First-principles data

Formula; Case; Method; Remark; Result
unmodified gold (111); ordered monolayer of the amine C12H27N (R-NH2 → RNH2*, R = dodecyl), areal density 3.92 nm⁻², 2-molecule supercell; rev-vdW-DF2; without the herringbone reconstruction; "tail gauche bond count 0 per cell; average number of bonds to the surface 1 per molecule; average N–Au bond length (molecule–surface) 2.46 Å"
bare tetragonal SrTiO3(001), TiO2-ended; ordered monolayer of the amine C18H39N (R-NH2 → RNH2*, R = octadecyl), 3.3 molecules per nm², 1 per cell; rev-vdW-DF2; -; "tail gauche bond count 0 per cell; average number of bonds to the surface 1 per molecule; adsorbate nitrogen to surface titanium bond length 2.24 Å"